Simulation summary

According to HSE06, a Ni dopant on an Al site (Ni(Al)) (site 2 of 2) in LaIrAl2 (space group R3m, no. 160) (site fraction 1/16) has a substitution energy of 0.6 eV.

At the PBEsol level, a Pb dopant on an Al site (Pb(Al)) (site 1 of 2) in Ga2Al3N5 (space group I-4m2, no. 119) (site fraction 1/15) shows a substitution energy of 6.1 eV.

At the PET-OMat-S (machine-learned potential) level, a Zr dopant on a Nb site (Zr(Nb)) (site 2 of 2) in Ta3Nb2Mo2P7 (space group P3m1, no. 156) (site fraction 1/6) shows a substitution energy of -0.5 eV.

According to r²SCAN+SOC, a Ge dopant on a Si site (Ge(Si)) in ZrCo3Si2 (space group P6/mmm, no. 191) (site fraction 1/12) (remark: doubtful: it includes the strain energy of another functional's geometry) has a substitution energy of 1.0 eV.

According to r²SCAN+D3(BJ), an As dopant on a S site (As(S)) in Ga4TeSe2S (space group P3m1, no. 156) (site fraction 1/4) (remark: doubtful) has a substitution energy of 1.5 eV.

At the PBEsol level, a Te dopant on a Ti site (Te(Ti)) in ramsdellite TiO2 (site fraction 1/16) shows a substitution energy of 6.9 eV.

At the PBEsol level, a Ti dopant on a vanadium site (Ti(V)) (next to 4 Al, 1 Mn and 9 V) in V4MnAl (space group P4/mmm, no. 123) (site fraction 1/16) shows a substitution energy of -0.2 eV.

According to optB88-vdW, a Bi dopant on a Te site (Bi(Te)) in AgCu2SbTe4 (space group I-42m, no. 121) (site fraction 1/20) (remark: doubtful: it includes the strain energy of another functional's geometry) has a substitution energy of 0.7 eV.

According to r²SCAN+rVV10, a Mo dopant on a Hf site (Mo(Hf)) in HfS3 (space group P21/m, no. 11) (site fraction 1/8) has a substitution energy of 3.9 eV.

At the HSE06 level, a Bi dopant on a Ta site (Bi(Ta)) in rock-salt TaC (space group Fm-3m, no. 225) (site fraction 1/27) shows a substitution energy of 7.7 eV.

According to SOGGA, a Ta dopant on a Mo site (Ta(Mo)) in γ-MoC (site fraction 1/18) (remark: doubtful: it includes the strain energy of another functional's geometry) has a substitution energy of -0.1 eV.

At the r2SCAN level, Ge substituting for Al (site 1 of 2) in In2GaAl3Sb6 (space group Pmm2) (1 in 6) (remark: doubtful) shows a substitution energy of 1.3 eV.

According to rev-vdW-DF2, a Cd dopant on a Mg site (Cd(Mg)) in MgScIrPt (space group P4mm, no. 99) (site fraction 1/8) (remark: doubtful: it includes the strain energy of another functional's geometry) has a substitution energy of 1.1 eV.

According to r²SCAN+SOC, a Bi dopant on a Sb site (Bi(Sb)) (site 1 of 4) in Al6NAsSb4 (space group C2, no. 5) (site fraction 1/16) (remark: doubtful: it includes the strain energy of another functional's geometry) has a substitution energy of 0.8 eV.

At the vdW-DF-C09 level, a La dopant on a Sc site (La(Sc)) in LuScO3 (space group P63/mmc, no. 194) (site fraction 1/6) (remark: doubtful: it includes the strain energy of another functional's geometry) shows a substitution energy of 1.8 eV.

At the MACE-MPA-0+D3(BJ) (machine-learned potential) level, a Rb dopant on a Cs site (Rb(Cs)) in CsKCl2F2 (space group I4mm, no. 107) (site fraction 1/5) shows a substitution energy of 0.0 eV.

At the r2SCAN level, a Fe dopant on a Pt site (Fe(Pt)) in PtAuCuIn (space group I-4m2, no. 119) (site fraction 1/8) shows a substitution energy of 1.5 eV.

At the r²SCAN+rVV10 level, a Ge dopant on an As site (Ge(As)) in Co2AsO4Cl (space group P21/m, no. 11) (site fraction 1/4) shows a substitution energy of -0.3 eV.

According to TM, a Pb dopant on an Ag site (Pb(Ag)) in chalcopyrite-type AgFeS2 (site fraction 1/16) (remark: doubtful: it includes the strain energy of another functional's geometry) has a substitution energy of -0.3 eV.

At the HSE06 level, a Sn dopant on a Si site (Sn(Si)) in Hf5Si3 (space group P63/mcm, no. 193) (site fraction 1/18) (remark: doubtful: it includes the strain energy of another functional's geometry) shows a substitution energy of 1.3 eV.

At the MACE-MPA-0+D3(BJ) (machine-learned potential) level, a Sr dopant on a K site (Sr(K)) (site 1 of 2) in K3LaBr6 (space group R-3, no. 148) (site fraction 1/12) shows a substitution energy of -0.5 eV.

According to r2SCAN, a Ta dopant on a Nb site (Ta(Nb)) (site 3 of 3) in Nb5Ru6Pt (space group C2/m, no. 12) (site fraction 1/10) has a substitution energy of -0.3 eV.

According to SOGGA11, a Ni dopant on a Zn site (Ni(Zn)) in ZrTiZn4 (space group F-43m, no. 216) (site fraction 1/16) (remark: doubtful: it includes the strain energy of another functional's geometry) has a substitution energy of -0.2 eV.

At the MS0 level, a W dopant on a Nb site (W(Nb)) in Zr3NbC2N2 (space group P-6m2, no. 187) (site fraction 1/4) (remark: doubtful: it includes the strain energy of another functional's geometry) shows a substitution energy of 1.2 eV.